{"formula": "monoclinic Zn2PdIrS5", "sg": "Pm", "xc": "r²SCAN+rVV10", "formation energy from the elements [eV/atom]": -0.58}
{"formula": "tetragonal ScVAsSe2", "sg": "P4/nmm", "xc": "r²SCAN+rVV10", "atomic volume [Å³/atom]": 23.3}
{"formula": "trigonal SiB2CS2", "sg": "P3m1", "xc": "diffusion Monte Carlo on cohesion (with LDA's fixed nodes)", "DMC cohesive energy [eV/atom]": 5.51}
{"formula": "hexagonal NaRaP", "sg": "P63/mmc", "xc": "DFT-r2SCAN", "ΔE (half-Heusler) [meV atom⁻¹]": 22}
{"formula": "monoclinic AuV3O6", "sg": "Pm", "xc": "r²SCAN+U", "atomic volume [Å³/atom]": 11.8}
{"formula": "orthorhombic CsKAuBi", "sg": "Ama2", "xc": "r²SCAN+rVV10", "formation energy from the elements [eV/atom]": -0.50}
{"formula": "tetragonal Ge (germanium)", "sg": "I41/a", "xc": "DFT-r2SCAN", "net magnetic moment μ [μB/atom]": 0.00}
{"formula": "trigonal Ag3SbO3", "sg": "P-3", "xc": "r²SCAN+rVV10", "formation energy from the elements [eV/atom]": -0.82}
{"formula": "orthorhombic MnCuGa", "sg": "Imma", "xc": "DFT-r2SCAN", "net magnetic moment μ [μB/atom]": 0.00}
{"formula": "tetragonal TbFeC", "sg": "P42/mmc", "xc": "DFT-r2SCAN", "density [g/cc]": 7.82, "N(EF) [per eV per atom]": 0.174}
{"formula": "wurtzite BeO", "sg": "P63mc", "case": "(11-20) surface", "xc": "DFT-r2SCAN", "surface energy [J m-2]": 1.62}
{"formula": "cubic Co7Ge", "sg": "Im-3m", "xc": "DFT-r2SCAN", "formation energy from the elements [eV/atom]": -0.01}
{"formula": "trigonal BiSI (bismuth thioiodide)", "sg": "P3m1", "xc": "r²SCAN+rVV10", "net magnetic moment μ [μB/atom]": 0.00}
{"formula": "monoclinic Y2AgIn2", "sg": "P21/m", "xc": "DFT-r2SCAN", "density [g/cc]": 6.71, "energy relative to the most stable decomposition products [meV atom⁻¹]": 15, "atomization energy per atom [eV/atom]": 3.72, "N(EF) [per eV per atom]": 0.52}
{"formula": "Mn2SiO5", "sg": "P-1", "case": "double counting: following, bands: pbesol, kelvin: 600", "xc": "PBEsol+DMFT at 600 K", "DMFT fractional weight of one magnetic ion species in the states at the poorer gap edge [%]": 62}
{"formula": "LiV2F6", "sg": "P42/mnm", "xc": "r²SCAN+U", "net magnetic moment μ [μB/atom]": 0.56}